According to PBEsol+SOC, CuLa$_{2}$Pd (P4/mmm, no. 123) has a density of states N(E) averaged over approximately E$_{F}$ ± 0.2 eV of 1.021 states/eV per atom.
At the r²SCAN level, AuIr$_{3}$ (R$\bar{3}$m, no. 166) shows a density of states N(E) averaged over approximately E$_{F}$ ± 0.2 eV of 0.872 states/eV per atom and a ⟨v$_{F}$⟩ of 5.495 10⁵ m/s.
According to GGA-PBEsol, Ga$_{2}$TaV (Amm2, no. 38) (+1.6% biaxial strain in the (001) plane) has a density of states N(E) averaged over approximately E$_{F}$ ± 0.2 eV of 0.377 states/eV per atom, a ⟨v$_{F}$⟩ of 3.303 10⁵ m/s, a strain energy of 6.306 meV atom⁻¹ and a mean biaxial stress (tension positive) of 4.222 GPa.
According to rev-vdW-DF2, Se$_{3}$TaTeW (P3m1, no. 156) (+3% biaxial strain in the (0001) plane, other dimensions held) has a density of states N(E) averaged over approximately E$_{F}$ ± 0.2 eV of 0.502 states/eV per atom.
At the HSE level, cubic Nb$_{3}$Sn (-2% uniaxial strain along [111]) shows a density of states N(E) averaged over approximately E$_{F}$ ± 0.2 eV of 1.033 states/eV per atom and a uniaxial stress σ (positive in tension) of 0.088 GPa.
According to r2SCAN+rVV10, Co$_{2}$RuSi$_{2}$ (I4/mmm, no. 139) (+2% biaxial strain in the (001) plane, other dimensions held) has a density of states N(E) averaged over approximately E$_{F}$ ± 0.2 eV of 0.547 states/eV per atom, a DOS spin polarization near E$_{F}$ of -63.11 % and a largest on-site spin moment of 1.395 μ_B.
At the vdW-DF3-opt1 level, AgO$_{3}$V (R$\bar{3}$c, no. 167) shows a density of states N(E) averaged over approximately E$_{F}$ ± 0.2 eV of 0.440 states/eV per atom.
According to optB86b-vdW, Al$_{5}$Cu (C2/m, no. 12) has a density of states N(E) averaged over approximately E$_{F}$ ± 0.2 eV of 0.394 states/eV per atom.
According to BEEF-vdW, N$_{2}$TaTi (Cmc2$_{1}$, no. 36) has a density of states N(E) averaged over approximately E$_{F}$ ± 0.2 eV of 0.655 states/eV per atom.
At the optB88-vdW level, Rh (P6$_{3}$/mmc, no. 194) shows a density of states N(E) averaged over approximately E$_{F}$ ± 0.2 eV of 1.450 states/eV per atom and a ⟨v$_{F}$⟩ of 4.246 10⁵ m/s.
According to vdW-DF3-opt2, Ta3MoSi2 (Fmm2) has a density of states N(E) averaged over approximately E$_{F}$ ± 0.2 eV of 0.799 states/eV per atom.
At the r2SCAN+rVV10 level, BaFeRhP2 (I-4m2) (+1% uniaxial strain along [001], other dimensions held) shows a density of states N(E) averaged over approximately E$_{F}$ ± 0.2 eV of 0.371 states/eV per atom, a strain energy of 0.786 meV atom⁻¹ and a uniaxial stress σ (positive in tension) of 1.314 GPa.
According to GGA-PBEsol, CaScRh2 (P4/mmm) (remark: doubtful) has a density of states N(E) averaged over approximately E$_{F}$ ± 0.2 eV of 0.402 states/eV per atom and a ⟨v$_{F}$⟩ of 6.276 10⁵ m/s.
At the LDA+SOC level, CNbSiW (Pmm2, no. 25) (on the lattice of WMoCSi) shows a density of states N(E) averaged over approximately E$_{F}$ ± 0.2 eV of 0.575 states/eV per atom and a ⟨v$_{F}$⟩ of 3.462 10⁵ m/s.
At the HSE12s level, CoGa$_{2}$Nb (P4/mmm, no. 123) shows a density of states N(E) averaged over approximately E$_{F}$ ± 0.2 eV of 0.384 states/eV per atom, a DOS spin polarization near E$_{F}$ of -33.15 % and a largest on-site spin moment of 1.913 μ_B.
At the r²SCAN level, InNiRhSc (F$\bar{4}$3m, no. 216) shows a density of states N(E) averaged over approximately E$_{F}$ ± 0.2 eV of 0.745 states/eV per atom, a ⟨v$_{F}$⟩ of 4.170 10⁵ m/s, a direction-averaged Drude plasma frequency of 5.337 eV and a direction-averaged ρλ of 8.810 10⁻¹⁶ Ω m².
According to GGA-PBEsol, Cu3Ag (I4/mmm) has a density of states N(E) averaged over approximately E$_{F}$ ± 0.2 eV of 0.290 states/eV per atom, a ⟨v$_{F}$⟩ of 10.94 10⁵ m/s, a direction-averaged Drude plasma frequency of 8.808 eV, a ħω_p,ab of 8.703 eV, a c-axis Drude plasma frequency of 9.015 eV and a direction-averaged ρλ of 7.259 10⁻¹⁶ Ω m².
According to HISS+SOC, GeN$_{2}$SiV$_{4}$ (P$\bar{6}$m2, no. 187) has a density of states N(E) averaged over approximately E$_{F}$ ± 0.2 eV of 0.650 states/eV per atom.
According to AM05, B1 AsIn (+1% biaxial strain in the (001) plane) has a density of states N(E) averaged over approximately E$_{F}$ ± 0.2 eV of 0.592 states/eV per atom and a ⟨v$_{F}$⟩ of 8.181 10⁵ m/s.
According to GGA-PBEsol, TaPt (Pmma) (+2% uniaxial strain along [001], other dimensions held) has a density of states N(E) averaged over approximately E$_{F}$ ± 0.2 eV of 0.837 states/eV per atom, a ⟨v$_{F}$⟩ of 3.809 10⁵ m/s, a strain energy of 8.598 meV atom⁻¹ and a uniaxial stress σ (positive in tension) of 8.351 GPa.
At the AM05 level, Nb4Ta3Mo2 (P-3m1) (remark: doubtful) shows a density of states N(E) averaged over approximately E$_{F}$ ± 0.2 eV of 1.021 states/eV per atom.
At the r2SCAN+rVV10+SOC level, AgSbSn$_{2}$ (P4/mmm, no. 123) shows a density of states N(E) averaged over approximately E$_{F}$ ± 0.2 eV of 0.522 states/eV per atom and a ⟨v$_{F}$⟩ of 9.207 10⁵ m/s.
According to LDA (VWN), Al$_{3}$NiSc$_{3}$Si$_{2}$ (P$\bar{6}$2m, no. 189) has a density of states N(E) averaged over approximately E$_{F}$ ± 0.2 eV of 0.458 states/eV per atom.
According to r²SCAN, Ni5Ag (P4/mmm) has a density of states N(E) averaged over approximately E$_{F}$ ± 0.2 eV of 1.122 states/eV per atom, a DOS spin polarization near E$_{F}$ of -75.17 % and a largest on-site spin moment of 0.807 μ_B.
At the r²SCAN level, Mn$_{2}$PSiY (I4mm, no. 107) shows a density of states N(E) averaged over approximately E$_{F}$ ± 0.2 eV of 0.326 states/eV per atom, a DOS spin polarization near E$_{F}$ of 5.09 % and a largest on-site spin moment of 2.248 μ_B.
At the WC level, MoNb4CN4 (P3m1, #156) shows a density of states N(E) averaged over approximately E$_{F}$ ± 0.2 eV of 0.238 states/eV per atom.
According to HSE, Rh3Zn (Pmmm) has a density of states N(E) averaged over approximately E$_{F}$ ± 0.2 eV of 0.724 states/eV per atom and a ⟨v$_{F}$⟩ of 3.881 10⁵ m/s.
According to AM05, CGeSn$_{6}$ (P3m1, no. 156) has a density of states N(E) averaged over approximately E$_{F}$ ± 0.2 eV of 0.338 states/eV per atom.
At the BEEF-vdW level, Zr2Mo (P-3m1) shows a density of states N(E) averaged over approximately E$_{F}$ ± 0.2 eV of 1.324 states/eV per atom.
According to r²SCAN, In$_{2}$NP (R3m, no. 160) has a density of states N(E) averaged over approximately E$_{F}$ ± 0.2 eV of 0.074 states/eV per atom.
According to MS2, SbTaTi (I4/mmm, no. 139) has a density of states N(E) averaged over approximately E$_{F}$ ± 0.2 eV of 0.604 states/eV per atom.
According to TM, Cu$_{2}$GaY$_{2}$ (Cmmm, no. 65) has a density of states N(E) averaged over approximately E$_{F}$ ± 0.2 eV of 0.693 states/eV per atom.